| Formula | Symmetry | System | Method | Result |
|---|---|---|---|---|
| BaPtSn3 | I4mm, No. 107 | (101) slab, terminated by half a plane of Ba over Sn and Pt and, on the other side, terminated by half a plane of Ba over Sn and Sn | r2SCAN | surface energy averaged over both terminations 0.71 J/m^2; mean surface stress (fxx + fyy)/2 (tension positive) 1.2 N/m |
| Zn2NiO4 | Imma | (011) surface, ending in Ni over Zn and, on the other side, ending in Zn over 3 O | r2SCAN | surface energy averaged over both terminations 1.77 J/m^2; mean surface stress (fxx + fyy)/2 (tension positive) -1.6 N/m |
| GdP5 | P2_1/m, No. 11 | (010) slab, terminated by GdP over P and, on the other side, terminated by P over P, P and P | r2SCAN | surface energy averaged over both terminations 0.94 J/m^2; mean surface stress (fxx + fyy)/2 (tension positive) 1.2 N/m |
| rhombohedral tricalcium silicate | R3m, No. 160 | (01-12) slab, terminated by O over O and 2 O and, on the other side, terminated by 3 O over Ca | r2SCAN | surface energy averaged over both terminations 1.26 J/m^2; mean surface stress (fxx + fyy)/2 (tension positive) 0.5 N/m |
| SrRuIrAs2 | I-4m2 | (103) surface, ending in Ru over As and, on the other side, ending in Ir over As | r2SCAN | surface energy averaged over both terminations 0.99 J/m^2; mean surface stress (fxx + fyy)/2 (tension positive) 0.3 N/m |
| CaNiIn4 | Cmcm | (010) surface, ending in 2 In over In and, on the other side, ending in In over Ca | r2SCAN | surface energy averaged over both terminations 0.86 J/m^2; mean surface stress (fxx + fyy)/2 (tension positive) 0.6 N/m |
| Bi3O5 | C2/m | (310) surface, ending in BiO over Bi and, on the other side, ending in Bi over 2 O | r2SCAN | surface energy averaged over both terminations 0.40 J/m^2; mean surface stress (fxx + fyy)/2 (tension positive) 0.8 N/m |
| Ti2ZnB2 | Cmmm, No. 65 | (001) slab, terminated by ZnB2 over 2 Ti and, on the other side, terminated by 2 Ti over ZnB2 | r2SCAN | surface energy averaged over both terminations 3.09 J/m^2; mean surface stress (fxx + fyy)/2 (tension positive) 1.2 N/m |
| Ti3Sb | Pm-3n | (110) surface, ending in Sb over Ti and, on the other side, ending in Ti over Ti and Ti | r2SCAN | surface energy averaged over both terminations 1.62 J/m^2; mean surface stress (fxx + fyy)/2 (tension positive) 2.1 N/m |
| SrAg2GeF8 | P2/m, No. 10 | (001) slab, terminated by 3 F over SrGe and, on the other side, terminated by F over 2 Ag | r2SCAN | surface energy averaged over both terminations 0.51 J/m^2; E_CBM − ESS (lowest unoccupied surface state) 0.57 eV; mean surface stress (fxx + fyy)/2 (tension positive) -0.1 N/m |
| ScTa4B6 | Cmmm, No. 65 | (021) slab, terminated by Sc over Ta and, on the other side, terminated by Ta over Ta | r2SCAN | surface energy averaged over both terminations 4.13 J/m^2; mean surface stress (fxx + fyy)/2 (tension positive) 2.1 N/m |
| ordered Sr2Mg0.5Zn0.5 | P4/mmm, No. 123 | (100) slab, terminated by Sr2Mg over Sr2Zn and, on the other side, terminated by Sr2Zn over Sr2Mg | r2SCAN | surface energy averaged over both terminations 0.60 J/m^2; mean surface stress (fxx + fyy)/2 (tension positive) 0.2 N/m |
| Cr5B3 | I4/mcm, No. 140 | (110) slab, terminated by 2 Cr over Cr2B2 and, on the other side, terminated by B over Cr4B2 | r2SCAN | surface energy averaged over both terminations 3.88 J/m^2; mean surface stress (fxx + fyy)/2 (tension positive) 3.2 N/m |
| monoclinic perovskite bismuth manganite | C2/c, No. 15 | (110) slab, terminated by Mn over O and, on the other side, terminated by O over Bi, O and O | r2SCAN | surface energy averaged over both terminations 0.90 J/m^2; mean surface stress (fxx + fyy)/2 (tension positive) 0.5 N/m |
| La3Gd5O12 | I2_12_12_1, No. 24 | (011) slab, terminated by GdO over O and, on the other side, terminated by O over GdO2 and 2 La | r2SCAN | surface energy averaged over both terminations 1.07 J/m^2; energy of occupied surface states above the valence band maximum 0.21 eV; E_CBM − ESS (lowest unoccupied surface state) 0.59 eV; mean surface stress (fxx + fyy)/2 (tension positive) 0.3 N/m |
| AgCu3V4O12 | Im-3, No. 204 | (110) slab, terminated by 2 O over O and, on the other side, terminated by 2 O over Cu2V2O2 | r2SCAN | surface energy averaged over both terminations 0.78 J/m^2; mean surface stress (fxx + fyy)/2 (tension positive) 0.3 N/m |